Simulation summary

At the Stillinger-Weber (force field) level, ordered Cd₀.₄Zn₀.₆Se₀.₆Te₀.₄ (R3m) shows an elastic stiffness coefficient c44 of 22.98 GPa, a Poisson's ratio (Voigt–Reuss–Hill average) of 0.307, a longitudinal sound velocity vl (polycrystalline) of 4.082 km/s, a speed of sound (shear waves, polycrystal) of 2.152 km/s and a θD^el of 239.4 K.
At the WC level, Sr₂In (P6̄2m) shows an elastic stiffness coefficient c44 of 16.50 GPa, a Poisson's ratio (Voigt–Reuss–Hill average) of 0.313, a longitudinal sound velocity vl (polycrystalline) of 3.076 km/s, a speed of sound (shear waves, polycrystal) of 1.604 km/s and a θD^el of 158.6 K.
According to PET-OMat-S (machine-learned potential), Mn4Al3 (I4/mmm) has an elastic stiffness coefficient c44 of 163.7 GPa, a Poisson's ratio (Voigt–Reuss–Hill average) of 0.221, a longitudinal sound velocity vl (polycrystalline) of 7.117 km/s, a speed of sound (shear waves, polycrystal) of 4.261 km/s and a θD^el of 612.5 K.
At the SevenNet-0 (machine-learned potential) level, Zr3CO (R-3) shows an elastic stiffness coefficient c44 of 42.09 GPa, a Poisson's ratio (Voigt–Reuss–Hill average) of 0.365, a longitudinal sound velocity vl (polycrystalline) of 5.654 km/s, a speed of sound (shear waves, polycrystal) of 2.608 km/s and a θD^el of 353.7 K.
According to MACE-MPA-0 (machine-learned potential), Hf₂Co₃Si (P6₃/mmc) has an elastic stiffness coefficient c44 of 60.59 GPa, a Poisson's ratio (Voigt–Reuss–Hill average) of 0.309, a longitudinal sound velocity vl (polycrystalline) of 5.122 km/s, a speed of sound (shear waves, polycrystal) of 2.694 km/s and a θD^el of 374.9 K.
At the PET-OMat-S (machine-learned potential) level, Sc₄C₃P (R3̄m) shows an elastic stiffness coefficient c44 of 77.34 GPa, a Poisson's ratio (Voigt–Reuss–Hill average) of 0.294, a longitudinal sound velocity vl (polycrystalline) of 7.509 km/s, a speed of sound (shear waves, polycrystal) of 4.057 km/s and a θD^el of 556.6 K.
According to MACE-MPA-0 (machine-learned potential), Zr2PdCu3Al2 (P3m1) has an elastic stiffness coefficient c44 of 57.42 GPa, a Poisson's ratio (Voigt–Reuss–Hill average) of 0.305, a longitudinal sound velocity vl (polycrystalline) of 5.499 km/s, a speed of sound (shear waves, polycrystal) of 2.910 km/s and a θD^el of 383.5 K.
According to DFT-r2SCAN, ordered Fe₂In₀.₅Ga₀.₅N (P6̄m2) (remark: doubtful) has an elastic stiffness coefficient c44 of 56.19 GPa, a Poisson's ratio (Voigt–Reuss–Hill average) of 0.335, a longitudinal sound velocity vl (polycrystalline) of 5.580 km/s, a speed of sound (shear waves, polycrystal) of 2.783 km/s and a θD^el of 412.5 K.
According to DFT-r2SCAN, L12 Ni3Pt (Pm-3m) has an elastic stiffness coefficient c44 of 110.0 GPa, a maximum atom-resolved spin moment of 0.825 Bohr magnetons, a Poisson's ratio (Voigt–Reuss–Hill average) of 0.319, a longitudinal sound velocity vl (polycrystalline) of 5.206 km/s, a speed of sound (shear waves, polycrystal) of 2.686 km/s and a θD^el of 392.2 K.
At the PET-OMat-S (machine-learned potential) level, Zn₂RhAl₃ (R3̄m) (P = 10 GPa) shows an elastic stiffness coefficient c44 of 56.90 GPa, a Poisson's ratio (Voigt–Reuss–Hill average) of 0.349, a longitudinal sound velocity vl (polycrystalline) of 5.861 km/s, a speed of sound (shear waves, polycrystal) of 2.819 km/s and a θD^el of 386.2 K.
At the DFT-r2SCAN level, Mn₂Zr₂CSi₂ (I4/mmm) (remark: doubtful) shows an elastic stiffness coefficient c44 of 68.44 GPa, a Poisson's ratio (Voigt–Reuss–Hill average) of 0.214, a longitudinal sound velocity vl (polycrystalline) of 6.748 km/s, a speed of sound (shear waves, polycrystal) of 4.071 km/s and a θD^el of 544.1 K.
At the PET-OMat-S+D3(BJ) (machine-learned potential) level, ordered Mg₀.₅Cd₀.₅S₀.₈₇₅Se₀.₁₂₅ (P3m1) shows an elastic stiffness coefficient c44 of 14.45 GPa, a Poisson's ratio (Voigt–Reuss–Hill average) of 0.369, a longitudinal sound velocity vl (polycrystalline) of 4.647 km/s, a speed of sound (shear waves, polycrystal) of 2.117 km/s and a θD^el of 245.7 K.
According to EAM (force field), PtCo₂Pd (P3m1) has an elastic stiffness coefficient c44 of 57.52 GPa, a Poisson's ratio (Voigt–Reuss–Hill average) of 0.367, a longitudinal sound velocity vl (polycrystalline) of 4.766 km/s, a speed of sound (shear waves, polycrystal) of 2.182 km/s and a θD^el of 310.8 K.
At the PET-OMat-S (machine-learned potential) level, TiCrMn2Rh12 (I4/mmm) shows an elastic stiffness coefficient c44 of 179.6 GPa, a Poisson's ratio (Voigt–Reuss–Hill average) of 0.172, a longitudinal sound velocity vl (polycrystalline) of 5.577 km/s, a speed of sound (shear waves, polycrystal) of 3.510 km/s and a θD^el of 482.1 K.
According to PET-MAD-S 1.6+D3(BJ) (machine-learned potential), K₂CaCl₄ (I4/mmm) has an elastic stiffness coefficient c44 of 7.01 GPa, a Poisson's ratio (Voigt–Reuss–Hill average) of 0.295, a longitudinal sound velocity vl (polycrystalline) of 4.309 km/s, a speed of sound (shear waves, polycrystal) of 2.323 km/s and a θD^el of 244.9 K.
At the PET-OMat-S (machine-learned potential) level, Hf₃PdCoNiAl₃ (P6̄) shows an elastic stiffness coefficient c44 of 95.52 GPa, a Poisson's ratio (Voigt–Reuss–Hill average) of 0.303, a longitudinal sound velocity vl (polycrystalline) of 4.794 km/s, a speed of sound (shear waves, polycrystal) of 2.547 km/s and a θD^el of 335.1 K.
According to SevenNet-0 (machine-learned potential), CuAl₂PSe₂ (I4̄m2) has an elastic stiffness coefficient c44 of 32.25 GPa, a Poisson's ratio (Voigt–Reuss–Hill average) of 0.345, a longitudinal sound velocity vl (polycrystalline) of 5.100 km/s, a speed of sound (shear waves, polycrystal) of 2.483 km/s and a θD^el of 297.9 K.
According to DFT-HSE06, CrIr₇ (Fm3̄m) has an elastic stiffness coefficient c44 of 298.4 GPa, a maximum atom-resolved spin moment of 3.060 Bohr magnetons, a Poisson's ratio (Voigt–Reuss–Hill average) of 0.215, a longitudinal sound velocity vl (polycrystalline) of 5.732 km/s, a speed of sound (shear waves, polycrystal) of 3.453 km/s and a θD^el of 472.8 K.
At the SevenNet-0 (machine-learned potential) level, Hf2Ti2BiSb (I4mm) shows an elastic stiffness coefficient c44 of 26.32 GPa and a Poisson's ratio (Voigt–Reuss–Hill average) of 0.420.
At the PET-OMAD-S+D3(BJ) (machine-learned potential) level, AgScSe₂ (P3m1) shows an elastic stiffness coefficient c44 of 5.85 GPa, a Poisson's ratio (Voigt–Reuss–Hill average) of 0.418, a longitudinal sound velocity vl (polycrystalline) of 3.875 km/s, a speed of sound (shear waves, polycrystal) of 1.457 km/s and a θD^el of 175.6 K.
According to DFT-PBEsol, AgAuZnSiTe₄ (I4̄) has an elastic stiffness coefficient c44 of 25.06 GPa, a Poisson's ratio (Voigt–Reuss–Hill average) of 0.354, a longitudinal sound velocity vl (polycrystalline) of 3.423 km/s, a speed of sound (shear waves, polycrystal) of 1.625 km/s and a θD^el of 177.3 K.
At the SevenNet-l3i5 (machine-learned potential) level, Ca₂MgAuN (P4/mmm) (same cell size and shape as Ca₂MgZnN) shows an elastic stiffness coefficient c44 of 33.60 GPa, a Poisson's ratio (Voigt–Reuss–Hill average) of 0.270, a longitudinal sound velocity vl (polycrystalline) of 4.405 km/s, a speed of sound (shear waves, polycrystal) of 2.472 km/s and a θD^el of 300.3 K.
According to SevenNet-0 (machine-learned potential), Ta₂Co₂AlSb (I4̄2d) has an elastic stiffness coefficient c44 of 38.97 GPa, a Poisson's ratio (Voigt–Reuss–Hill average) of 0.387, a longitudinal sound velocity vl (polycrystalline) of 4.673 km/s, a speed of sound (shear waves, polycrystal) of 2.010 km/s and a θD^el of 264.0 K.
At the MACE-MPA-0 (machine-learned potential) level, V₈Cr (I4/mmm) shows an elastic stiffness coefficient c44 of 24.71 GPa, a Poisson's ratio (Voigt–Reuss–Hill average) of 0.406, a longitudinal sound velocity vl (polycrystalline) of 6.306 km/s, a speed of sound (shear waves, polycrystal) of 2.513 km/s and a θD^el of 360.4 K.